Calculated properties

[HSE06+BSE] SrBi2TiO6 in R3: binding energy of the lowest direct exciton = 0.532 eV, energy of the lowest bright exciton = 3.645 eV, refractive index at 589 nm with excitons = 2.604
[HSE06+BSE] MoBiF6 in R-3: binding energy of the lowest direct exciton = 3.418 eV, energy of the lowest bright exciton = 2.895 eV
[HSE06+BSE] Na2CdBr4 in Cmmm, uniaxial strain ε = -1.5% along [001]: binding energy of the lowest direct exciton = 0.797 eV, reflectance at 589 nm = 10.92 %, refractive index at 589 nm = 1.987
[HSE06+BSE] cubic double perovskite strontium aluminum niobate, (001)-plane biaxial strain: -3%: binding energy of the lowest direct exciton = 0.500 eV, refractive index at 589 nm with excitons = 2.179